Calculated properties

When substitutional Zr on the Al site in aluminium nitride (charge -1, spin 1, about C3v symmetry, nucleus: N with 4 Al at 1.92 to 1.93 Å and 1 Zr at 2.66 Å, 2.66 Å from the atom with the most spin) is calculated with r2SCAN on HSE06 geometries, the ¹⁴N NQCC is 0.81 MHz and the Voronoi spin population of the atom is 0.071 electrons. When substitutional Mg on the B site next to substitutional Mg on the B site in h-boron nitride (No. 194) (at the measured lattice, charge -1, spin 1/2, about C1 symmetry, nucleus: N with 3 B at 1.41 to 1.48 Å, 2.42 Å from the atom with the most spin) is calculated with r2SCAN on HSE06 geometries (remark: this charge is never the stable one), the ¹⁴N NQCC is 0.55 MHz and the Voronoi spin population of the atom is 0.023 electrons. When substitutional Mn on the Ga site next to substitutional As on the N site in gallium mononitride (charge 0, spin 2, about C3v symmetry, nucleus: N with 4 Ga at 1.99 to 2.01 Å, 2.54 Å from the atom with the most spin) is calculated with r2SCAN on HSE06 geometries, the ¹⁴N NQCC is 0.54 MHz and the Voronoi spin population of the atom is 0.019 electrons. We ran r2SCAN on HSE06 geometries on Tc on Si's site in beta-Si3N4 (P63/m) (charge +2, spin 1/2, about Cs symmetry, nucleus: N with 2 Si at 1.79 Å and 1 Tc at 1.85 Å, 1.85 Å from the atom with the most spin) and found that its ¹⁴N NQCC is -1.35 MHz and its Voronoi spin population of the atom is 0.188 electrons. We ran r2SCAN on HSE06 geometries on B on Si's site next to N on O's site in Si2N2O (Cmc21) (charge 0, spin 1, about C1 symmetry, nucleus: N with 1 B at 1.56 Å and 2 Si at 1.72 Å, 2.47 Å from the atom with the most spin) and found that its ¹⁴N NQCC is -1.95 MHz and its Voronoi spin population of the atom is 0.101 electrons.